DFT results

DFT-r2SCAN predicts that AmOBr (space group P4/nmm) has a DOS at the Fermi level of 0.31 per eV per atom.
r2SCAN+rVV10 gives Cu2KICl2 (space group P2_1/m) a main component Vzz of the EFG tensor at K of 0.82 ×10²¹ V/m², a potassium electric field gradient (EFG) asymmetry parameter of 0.59, a K quadrupolar coupling magnitude of 1.19 MHz, a highest zero-field quadrupole resonance frequency of the K nuclei of 0.629 MHz, a main component Vzz of the EFG tensor at Cu of 2.49 ×10²¹ V/m² and a copper electric field gradient (EFG) asymmetry parameter of 0.51.